Relaxed structures from a DFT study of the aqueous equilibrium [Ba(C2O4)(H2O)8] ⇌ [Ba(C2O4)(OH)(H2O)6]⁻ + H2O + H⁺; ligand, in any protonation state: oxalate

They can include metastable forms and fragments. Learned potentials proposed many of the starting structures.

A dissolved species (1 Ba, 2 C, 15 H and 12 O atoms, charge -1, singlet), relaxed in B3LYP-D4 in a continuum of water:
30
pbc="F F F"
Ba -0.131 0.008 0.105
O -2.333 0.442 1.758
C -2.704 -0.399 2.631
O -3.77 -0.358 3.278
C -1.711 -1.599 2.914
O -0.672 -1.651 2.196
O -2.019 -2.405 3.819
O 1.381 -2.348 -0.785
O -1.767 2 -1.045
O -2.172 -1.626 -0.976
O 2.653 -0.131 1.014
O 2.773 -0.25 -1.64
O 1.692 2.088 -0.979
O 0.38 -0.26 -2.797
O -0.081 2.014 2.203
H 2.059 -1.714 -1.162
H 1.843 -2.83 -0.083
H -2.725 1.979 -0.895
H -1.668 2.288 -1.965
H -2.615 -2.272 -0.404
H -2.029 -2.095 -1.813
H 2.919 -0.158 0.049
H 3.031 0.69 1.362
H 3.601 -0.332 -2.133
H 1.36 2.565 -1.754
H 2.23 1.327 -1.347
H 0.227 0.533 -3.331
H 1.355 -0.24 -2.567
H -0.088 2.962 2.004
H -1.018 1.772 2.343

A dissolved species (1 Ba, 2 C, 13 H and 11 O atoms, charge -1, singlet), relaxed in B3LYP-D4 in a continuum of water:
27
pbc="F F F"
Ba -0.262 0.293 -0.173
O -2.966 -2.33 -2.67
C -3.466 -1.171 -2.787
O -4.462 -0.853 -3.475
C -2.741 -0.075 -1.986
O -1.816 0.566 -2.561
O -3.031 0.052 -0.762
O 1.378 2.589 0.327
O -1.01 1.876 2.085
O -0.043 -1.087 2.312
O 1.495 1.079 2.508
O -0.771 -2.311 -1.072
O 2.591 -0.355 0.586
O 1.839 0.124 -2.053
H 1.597 2.193 1.221
H 2.223 2.658 -0.141
H -1.655 1.514 2.711
H -0.111 1.681 2.481
H 0.44 -1.926 2.346
H 0.608 -0.387 2.61
H 2.002 1.321 3.295
H -1.558 -2.406 -1.676
H -0.064 -2.825 -1.488
H 2.35 0.162 1.417
H 2.777 -1.258 0.882
H 2.159 0.859 -2.598
H 2.499 0.018 -1.338

A dissolved species with 12 outer waters (1 Ba, 2 C, 39 H and 24 O atoms, charge -1, singlet), relaxed in B3LYP-D4 in a continuum of water:
66
pbc="F F F"
Ba 0.274 0.022 -0.382
O -2.044 0.364 0.986
C -2.307 -0.133 2.117
O -3.331 0.09 2.798
C -1.226 -1.122 2.691
O -0.173 -1.246 2
O -1.476 -1.707 3.766
O 1.91 -2.382 -0.512
O -1.561 1.184 -2.299
O -1.515 -2.127 -1.137
O 3.006 0.377 0.706
O 3.299 -0.534 -1.774
O 2.247 1.924 -1.888
O 1.065 -0.707 -3.234
O 0.321 2.505 0.974
H 2.615 -1.837 -0.974
H 2.191 -2.567 0.41
H -2.361 1.559 -1.881
H -1.863 0.436 -2.857
H -1.766 -1.92 -2.063
H -0.988 -2.961 -1.208
H 3.324 0.055 -0.19
H 3.176 1.34 0.718
H 4.166 -0.711 -2.163
H 1.766 2.086 -2.725
H 2.764 1.077 -1.995
H 1.011 0.148 -3.701
H 1.988 -0.734 -2.844
H 1.188 2.946 0.84
H -0.368 3.143 0.659
O 2.917 3.205 0.341
H 3.482 3.99 0.307
H 2.756 2.922 -0.595
O 0.441 -3.538 4.606
H 1.118 -3.451 3.906
H -0.248 -2.887 4.329
O -3.463 2.131 -0.368
H -4.3 2.202 0.136
H -2.964 1.452 0.168
O 0.18 -4.282 -1.289
H 0.326 -4.571 -2.202
H 0.922 -3.655 -1.09
O -1.648 -1.209 -3.743
H -1.962 -1.563 -4.588
H -0.668 -1.236 -3.775
O 3.955 -0.923 2.88
H 3.694 -0.412 2.07
H 4.863 -1.216 2.713
O -3.665 -2.6 0.522
H -4.008 -3.465 0.255
H -2.905 -2.436 -0.087
O 2.023 -2.825 2.275
H 1.211 -2.259 2.244
H 2.738 -2.217 2.575
O -5.323 1.68 1.724
H -4.598 1.13 2.118
H -5.456 2.403 2.354
O -1.682 4.139 0.078
H -2.388 3.47 -0.122
H -1.456 4.531 -0.78
O 0.457 2.007 -4.006
H 0.25 2.574 -4.763
H -0.372 1.923 -3.484
O 0.041 1.783 3.623
H 0.133 2.072 2.685
H 0.264 2.568 4.143
